tetragonal Ba₃Sc₂Cr₂As₂O₅ in No. 139, -2% equibiaxial strain in (100) | DFT (r2SCAN) | total magnetic moment per atom 0.00 Bohr magnetons per atom
TaNi6Ga in P4/mmm | DFT (PBEsol) | D(E) averaged from about 0.2 eV below to about 0.2 eV above EF 0.215 states/eV per atom
monoclinic TiMnO₄ in No. 14, +1% equibiaxial strain in (001) | DFT (PBEsol) | V/N 9.8 Å³/atom
Cr6AgSe8 in R-3 | DFT (r2SCAN) | computed bandgap energy 0.00 eV
orthorhombic Ni₄V₂Ge₅ in No. 72, +1% axial strain in the [100] direction | DFT (r2SCAN) | lattice parameter a 7.051 Å | lattice constant b 16.94 Å | cell parameter along the c axis 5.036 Å | theoretical density 7.725 g/cc | average nearest-neighbor distance 2.398 Å | shortest bond length from Ge to its first coordination sphere 2.334 Å
trigonal PtAu₂InBi in No. 156 | DFT (r2SCAN) | D(E) averaged from about 0.2 eV below to about 0.2 eV above EF 0.387 states/eV per atom
trigonal Fe₇Mn₃ in No. 156 | DFT (r2SCAN) (remark: doubtful: the cells may be in different spin or electronic states, so their differences needn't come from the stated change) | theoretical density 9.202 g/cc | average nearest-neighbor distance 2.388 Å | lattice parameter a 2.444 Å | cell parameter along the c axis 19.39 Å | average distance from the Mn site to its 12 nearest neighbors 2.430 Å
orthorhombic Mg₂NiSe₄ in No. 74 | DFT (PBEsol) (remark: doubtful: it relaxed to a cell whose proportions differ from the given one's by over 8%) | D(E) averaged from about 0.4 eV below to about 0.4 eV above EF 0.493 states/eV per atom